Compound	Case	Theory	Remark	Result
TiH(CH₃)Cl₂ + SiH₄ → TiH₂(CH₃)Cl + SiH₃Cl (gas-phase ligand exchange)	-	transition-state theory with Eckart tunneling on ωB97M-V//ωB97X-D3(BJ)	not checked against measurements	log10 of the high-pressure-limit rate constant (cm³ molecule⁻¹ s⁻¹) at 100 °C -28.0; log10 of the high-pressure-limit rate constant (cm³ molecule⁻¹ s⁻¹) at 200 °C -24.9; log10 of the high-pressure-limit rate constant (cm³ molecule⁻¹ s⁻¹) at 300 °C -22.9; log10 of the high-pressure-limit rate constant (cm³ molecule⁻¹ s⁻¹) at 400 °C -21.5
gas-phase reaction MoOCl4 + Si(CH3)(OSiH3)3 → Mo(OSi(OSiH3)3)(CH3)Cl4	second reactant: a molecular model of a methyl; surface modeled: a low-k organosilicate	transition-state theory with Eckart tunneling on PW6B95-D3(BJ)//ωB97X-D3(BJ) (ωB97X-V for some structures)	not checked against measurements; a lower saddle may exist	log10 of the high-pressure-limit rate constant (cm³ molecule⁻¹ s⁻¹) at 100 °C -43.5; log10 of the high-pressure-limit rate constant (cm³ molecule⁻¹ s⁻¹) at 200 °C -37.8; log10 of the high-pressure-limit rate constant (cm³ molecule⁻¹ s⁻¹) at 300 °C -34.0; log10 of the high-pressure-limit rate constant (cm³ molecule⁻¹ s⁻¹) at 400 °C -31.3
gas-phase reaction Si(OCH₃)₃(OH) + H₂O → Si(OCH₃)₂(OH)₂ + CH₃OH	-	transition-state theory with Eckart tunneling on PBE0-D3(BJ)//ωB97X-D3(BJ)	the same calculation in ωB97M-V missed its lab check on rates	log10 of the high-pressure-limit rate constant (cm³ molecule⁻¹ s⁻¹) at 100 °C -26.2; log10 of the high-pressure-limit rate constant (cm³ molecule⁻¹ s⁻¹) at 200 °C -23.8; log10 of the high-pressure-limit rate constant (cm³ molecule⁻¹ s⁻¹) at 300 °C -22.2; log10 of the high-pressure-limit rate constant (cm³ molecule⁻¹ s⁻¹) at 400 °C -21.0
the gas-phase abstraction SiH3N(CH3)2 + CF3 → SiH2N(CH3)2 + CHF3	-	transition-state theory with Eckart tunneling on PBE0-D3(BJ)//ωB97X-D3(BJ)	-	log10 of the high-pressure-limit rate constant (cm³ molecule⁻¹ s⁻¹) at 100 °C -14.1; log10 of the high-pressure-limit rate constant (cm³ molecule⁻¹ s⁻¹) at 200 °C -14.0; log10 of the high-pressure-limit rate constant (cm³ molecule⁻¹ s⁻¹) at 300 °C -14.0; log10 of the high-pressure-limit rate constant (cm³ molecule⁻¹ s⁻¹) at 400 °C -13.9
gas-phase reaction of Rh(C₂H₄)₂(acac) with H₂S to give RhH(C₂H₄)₂(acac)(SH)	acac: acetylacetonate	transition-state theory with Eckart tunneling on PBE0-D3(BJ)//ωB97X-D3(BJ)	the same calculation in ωB97M-V missed its lab check on rates; may be far slower at low pressure	log10 of the high-pressure-limit rate constant (cm³ molecule⁻¹ s⁻¹) at 100 °C -21.2; log10 of the high-pressure-limit rate constant (cm³ molecule⁻¹ s⁻¹) at 200 °C -19.5; log10 of the high-pressure-limit rate constant (cm³ molecule⁻¹ s⁻¹) at 300 °C -18.3; log10 of the high-pressure-limit rate constant (cm³ molecule⁻¹ s⁻¹) at 400 °C -17.4
GeH₄ + TiCl₄ → GeH₃Cl + TiHCl₃ (gas-phase ligand exchange)	-	transition-state theory with Eckart tunneling on PW6B95-D3(BJ)//ωB97X-D3(BJ)	not checked against measurements	log10 of the high-pressure-limit rate constant (cm³ molecule⁻¹ s⁻¹) at 100 °C -31.9; log10 of the high-pressure-limit rate constant (cm³ molecule⁻¹ s⁻¹) at 200 °C -27.9; log10 of the high-pressure-limit rate constant (cm³ molecule⁻¹ s⁻¹) at 300 °C -25.2; log10 of the high-pressure-limit rate constant (cm³ molecule⁻¹ s⁻¹) at 400 °C -23.3
MoOF₄ + TiCl₄ → MoOClF₃ + TiCl₃F (gas-phase ligand exchange)	-	transition-state theory with Eckart tunneling on PBE0-D3(BJ)//ωB97X-D3(BJ)	not checked against measurements; part of the path wasn't followed, so the barrier may be higher	log10 of the high-pressure-limit rate constant (cm³ molecule⁻¹ s⁻¹) at 100 °C -18.1; log10 of the high-pressure-limit rate constant (cm³ molecule⁻¹ s⁻¹) at 200 °C -17.3; log10 of the high-pressure-limit rate constant (cm³ molecule⁻¹ s⁻¹) at 300 °C -16.8; log10 of the high-pressure-limit rate constant (cm³ molecule⁻¹ s⁻¹) at 400 °C -16.4
the gas-phase ligand exchange Cu(dmap)2 + SiH2I2 → Cu(dmap)I + SiH2IOCH(CH2N(CH3)2)(CH3)	dmap: 1-dimethylamino-2-propoxide	transition-state theory with Eckart tunneling on PBE0-D3(BJ)//ωB97X-D3(BJ)	not checked against measurements; part of the path wasn't followed, so the barrier may be higher; overstated, as the saddle lies below the reactants	log10 of the high-pressure-limit rate constant (cm³ molecule⁻¹ s⁻¹) at 100 °C -9.8; log10 of the high-pressure-limit rate constant (cm³ molecule⁻¹ s⁻¹) at 200 °C -10.5; log10 of the high-pressure-limit rate constant (cm³ molecule⁻¹ s⁻¹) at 300 °C -11.4; log10 of the high-pressure-limit rate constant (cm³ molecule⁻¹ s⁻¹) at 400 °C -12.2
gas-phase oxidative addition Ru(cymene) + H2S → RuH(cymene)(SH)	cymene: p-cymene	transition-state theory with Eckart tunneling on PBE0-D3(BJ)//ωB97X-D3(BJ) (ωB97X-V for some structures)	the same calculation in ωB97M-V missed its lab check on rates; in ωB97M-V at 300 °C it's limited by collisions, so only an upper bound; needs a change of spin, so may be far slower; overstated, as the saddle lies below the reactants; may be far slower at low pressure	log10(k∞/cm³ molecule⁻¹ s⁻¹) at 100 °C on the triplet surface -9.4; log10(k∞/cm³ molecule⁻¹ s⁻¹) at 200 °C on the triplet surface -9.3; log10(k∞/cm³ molecule⁻¹ s⁻¹) at 300 °C on the triplet surface -9.3; log10(k∞/cm³ molecule⁻¹ s⁻¹) at 400 °C on the triplet surface -9.3
HfF₄ + BBr₃ → HfBrF₃ + BBr₂F (gas-phase ligand exchange)	-	transition-state theory with Eckart tunneling on PW6B95-D3(BJ)//ωB97X-D3(BJ)	not checked against measurements; part of the path wasn't followed, so the barrier may be higher; overstated, as the saddle lies below the reactants	log10 of the high-pressure-limit rate constant (cm³ molecule⁻¹ s⁻¹) at 100 °C -13.2; log10 of the high-pressure-limit rate constant (cm³ molecule⁻¹ s⁻¹) at 200 °C -13.4; log10 of the high-pressure-limit rate constant (cm³ molecule⁻¹ s⁻¹) at 300 °C -13.6; log10 of the high-pressure-limit rate constant (cm³ molecule⁻¹ s⁻¹) at 400 °C -13.6
abstraction reaction Nb(CH₃)₃Cl₂ + CH₃ → Nb(CH₃)₃Cl + CH₃Cl in the gas phase	-	transition-state theory with Eckart tunneling on r2SCAN-D4//ωB97X-D3(BJ)	not checked against measurements	log10 of the high-pressure-limit rate constant (cm³ molecule⁻¹ s⁻¹) at 100 °C -19.4; log10 of the high-pressure-limit rate constant (cm³ molecule⁻¹ s⁻¹) at 200 °C -17.9; log10 of the high-pressure-limit rate constant (cm³ molecule⁻¹ s⁻¹) at 300 °C -16.9; log10 of the high-pressure-limit rate constant (cm³ molecule⁻¹ s⁻¹) at 400 °C -16.2
the gas-phase protolysis MoCl3F2 + HF → MoCl2F3 + HCl	-	transition-state theory with Eckart tunneling on CCSD(T)//ωB97X-D3(BJ)	the same calculation in ωB97M-V missed its lab check on rates; overstated, as the saddle lies below the reactants; its basis overbinds saddles with such heavy atoms, so the barrier is probably too low	log10 of the high-pressure-limit rate constant (cm³ molecule⁻¹ s⁻¹) at 100 °C -13.6; log10 of the high-pressure-limit rate constant (cm³ molecule⁻¹ s⁻¹) at 200 °C -13.5; log10 of the high-pressure-limit rate constant (cm³ molecule⁻¹ s⁻¹) at 300 °C -13.5; log10 of the high-pressure-limit rate constant (cm³ molecule⁻¹ s⁻¹) at 400 °C -13.4
gas-phase ligand exchange Ni(acac)2 + SiH(CH3)3 → NiH(acac) + Si(CH3)3(OC(CH3)(CHC(CH3)(O)))	acac: acetylacetonate	transition-state theory with Eckart tunneling on r2SCAN-D4//ωB97X-D3(BJ)	not checked against measurements; a ground state's spin is unsure	log10 of the high-pressure-limit rate constant (cm³ molecule⁻¹ s⁻¹) at 100 °C -26.5; log10 of the high-pressure-limit rate constant (cm³ molecule⁻¹ s⁻¹) at 200 °C -24.3; log10 of the high-pressure-limit rate constant (cm³ molecule⁻¹ s⁻¹) at 300 °C -22.8; log10 of the high-pressure-limit rate constant (cm³ molecule⁻¹ s⁻¹) at 400 °C -21.8
gas-phase protolysis Sc(Me-amd)3 + CH3OH → Sc(Me-amd)2(CH3O) + HMe-amd	HMe-amd: N,N'-dimethylacetamidine, Me-amd: N,N'-dimethylacetamidinate	transition-state theory with Eckart tunneling on PBE0-D3(BJ)//ωB97X-D3(BJ)	the same calculation in ωB97M-V missed its lab check on rates; overstated, as the saddle lies below the reactants	log10 of the high-pressure-limit rate constant (cm³ molecule⁻¹ s⁻¹) at 100 °C -9.8; log10 of the high-pressure-limit rate constant (cm³ molecule⁻¹ s⁻¹) at 200 °C -10.9; log10 of the high-pressure-limit rate constant (cm³ molecule⁻¹ s⁻¹) at 300 °C -11.7; log10 of the high-pressure-limit rate constant (cm³ molecule⁻¹ s⁻¹) at 400 °C -12.2
gas-phase oxidative addition of H₂O to Pt(CH₂CHCH₂)₂ to form PtH(CH₂CHCH₂)₂(OH)	-	transition-state theory with Eckart tunneling on CCSD(T)//ωB97X-D3(BJ)	the same calculation in ωB97M-V missed its lab check on rates; part of the path wasn't followed, so the barrier may be higher; may be far slower at low pressure; its basis overbinds saddles with such heavy atoms, so the barrier is probably too low	log10 of the high-pressure-limit rate constant (cm³ molecule⁻¹ s⁻¹) at 100 °C -39.8; log10 of the high-pressure-limit rate constant (cm³ molecule⁻¹ s⁻¹) at 200 °C -34.0; log10 of the high-pressure-limit rate constant (cm³ molecule⁻¹ s⁻¹) at 300 °C -30.2; log10 of the high-pressure-limit rate constant (cm³ molecule⁻¹ s⁻¹) at 400 °C -27.6
the gas-phase protolysis ReCl5 + HN(CH3)2 → Re(N(CH3)2)Cl4 + HCl	-	transition-state theory with Eckart tunneling on PW6B95-D3(BJ)//ωB97X-D3(BJ)	the same calculation in ωB97M-V missed its lab check on rates; strong spin-orbit coupling is left out	log10 of the high-pressure-limit rate constant (cm³ molecule⁻¹ s⁻¹) at 100 °C -16.8; log10 of the high-pressure-limit rate constant (cm³ molecule⁻¹ s⁻¹) at 200 °C -16.3; log10 of the high-pressure-limit rate constant (cm³ molecule⁻¹ s⁻¹) at 300 °C -16.0; log10 of the high-pressure-limit rate constant (cm³ molecule⁻¹ s⁻¹) at 400 °C -15.6